DFT results

crystal, space group, method, remark, net magnetization [μB/atom]
TiMnCoGe, "P4_2/mmc, tetragonal", r2SCAN, -, 0.79
NpRh2Si2, "Fmmm, orthorhombic", PBE, -, 0.00
AcBi2NiNpO9, P21, r²SCAN+U, -, 0.00
Ca3ZnCr8O16, P-4m2, r²SCAN+U, -, 0.00
K2CuPtCl6, P21, r²SCAN+rVV10, the magnetic order is undecided, 0.10
Li2SrBeF6, "P1, triclinic", HSE06, -, 0.00
delafossite AgFeO2, "R-3m, rhombohedral", r²SCAN+U, -, 0.00
Cu3VTe4, "Fmm2, orthorhombic", r2SCAN, -, 0.00
KTlCl2, "R-3m, rhombohedral", r²SCAN+rVV10, -, 0.00
Th6IrIn2, I4/m, PBE, -, 0.00
NiBe, "Pm-3m, cubic", r2SCAN, -, 0.00
SrNiO3, "Pnma, orthorhombic", r2SCAN, -, 0.00